First-principles data

B1 potassium iodide (-1% [110] uniaxial strain) was studied in GGA-PBEsol, where its density equals 3.205 g/cm³, its mean distance to the nearest neighbour equals 3.501 Å, its shortest distance from K to its first shell of neighbours equals 3.501 Å, its longest distance from K to its first shell of neighbours equals 3.509 Å and its mean transverse strain equals 0.344 %. Experimentally, unstrained KI (Fm-3m) has a density of 3.13 g/cm³ (theoretical density).
Within HSE06@PBE, Pb2GeSiO8 (space group P-4m2, tetragonal) is found to have a calculated smallest direct gap of 2.417 eV.
Ga3Al2Sb5 (space group R3m) (+1.5% uniaxial strain along [1-100]) was studied in MACE-MPA-0 (machine-learned potential), where its energy relative to the unstrained cell equals 1.428 meV/atom and its uniaxial stress, positive in tension equals 1.031 GPa.
Li5AgCl6 (space group C2/m, monoclinic) (ε_biax = -1% in the (010) plane) was studied in PET-OMAD-S+D3(BJ) (machine-learned potential), where its volume equals 16.0 Å³/atom.
Sn3Ge5Se7Te (space group Pm, monoclinic) ([100]–[010] shear strain: +3.6%) was studied in rev-vdW-DF2 (remark: doubtful: the k-points may have missed a band edge, or a crossing of bands), where its mean electron effective mass equals 0.23 m_e.
Within MACE-MPA-0 (machine-learned potential), NbZr3O8 (space group Pmmm, orthorhombic) is found to have a bulk modulus of 240 GPa.
Within SevenNet-l3i5+D3(BJ) (machine-learned potential), MgCdTe2 (space group I-42d, tetragonal) is found to have an elastic constant C44 of 16.34 GPa.
WMoO6 (space group P2_1/m, monoclinic) (ε_biax = +0.75% in the (001) plane) was studied in rev-vdW-DF2, where its energy relative to the unstrained cell equals 1.217 meV/atom and its mean in-plane stress, positive in tension equals 2.142 GPa.